Calculated properties

Q: What does r2SCAN give for ZnScRhO4 in Imma?
A: The density of states effective mass for electrons is 0.61 mₑ, the conduction-band effective DOS at 300 K is 1.2e+19 cm^-3, the energy separation to the next conduction band is 0.76 eV, the hole mass is 2.1 mₑ, the density of states effective mass of holes is 2.1 mₑ and the N_V (300 K) is 7.7e+19 cm^-3.

Task: estimate the r2SCAN result for LaScF6 in Fm-3m.
Answer: average volume per atom 20.6 Å3/atom

Q: What does HSE06 give for ordered NaGa0.5Al0.5S2 in I-4?
A: The calculated bandgap is 4.28 eV.

Q: What does r2SCAN give for Pd2TaAl in P4/mmm (remark: metallic, and in good metals electrons carry most of the heat)?
A: The bulk modulus divided by modulus of rigidity is 2.55, the longitudinal wave velocity is 5.11 km s⁻¹, the transverse elastic wave velocity v_t is 2.59 km s⁻¹, the mean sound velocity v_m is 2.90 km s⁻¹, the T_Debye is 350 K and the κ_ph,min is 0.94 W/m-K.

Task: estimate the r2SCAN result for Sc5Ni2 in C2/c.
Answer: magnetic moment 0.00 μB per atom

Q: What does HSE06 give for CaAg6Cl8 in P-3?
A: The calculated bandgap is 3.21 eV.

Q: What does r2SCAN give for Y3Au2Zn in P4/mmm?
A: The modulus of elasticity in shear is 36.0 GPa, the Young's modulus E is 94.4 GPa, the Poisson ratio is 0.31, the ρ_calc is 8.78 g cm⁻³, the bulk modulus under hydrostatic loading is 82.7 GPa and the elastic anisotropy index Aᵁ is 0.09.

Q: What does r2SCAN give for V6Cr2Ga in C2/m?
A: The number of electrons in occupied 4p states per Ga atom is 2.8 and the barycentre of the filled part of the Ga 4p band referenced to the Fermi energy is -3.03 eV.

Q: What does r2SCAN+U+rVV10 give for Rb2Cu2MnCl6 in C2/m?
A: The magnetic moment is 0.00 μB per atom.

Q: What does r2SCAN give for RhV2S4 in C2/m?
A: The bulk modulus is 95 GPa.

Q: What does r2SCAN+rVV10 give for C13H16ClCuN3O3 in P-1?
A: The NN H–Cl separation is 2.11 Å.

Task: estimate the HSE06 result for MnVSb2O8 in Cmmm.
Answer: calculated minimum direct energy gap 2.38 eV and calculated band gap with SOC 2.34 eV

Q: What does r2SCAN give for HfZr2Ni2Pd2As4 in Pm?
A: The Hf 5d projected DOS at the Fermi level (states/eV per Hf atom) is 0.15, the Zr 4d projected DOS at the Fermi level (states/eV per Zr atom) is 0.21, the Ni 3d projected DOS at the Fermi level (states/eV per Ni atom) is 0.16, the Pd 4d projected DOS at the Fermi level (states/eV per Pd atom) is 0.063, the As 4s projected DOS at the Fermi level (states/eV per As atom) is 0.004 and the As 4p projected DOS at the Fermi level (states/eV per As atom) is 0.068.

Task: estimate the r2SCAN result for Yb3O4Br in Cmcm.
Answer: NN Yb–O separation 2.15 Å and NN Yb–Br separation 3.13 Å

Task: estimate the r2SCAN+U result for MnGa2TeO8 in Cmmm.
Answer: heat of formation -1.76 eV atom⁻¹

Task: estimate the r2SCAN result for Hf6CoGe2 in P-62m.
Answer: optical reflectivity R at 450 nm 48 %, optical reflectivity R at 550 nm 49 %, optical reflectivity R at 633 nm 55 % and optical reflectivity R at 650 nm 55 %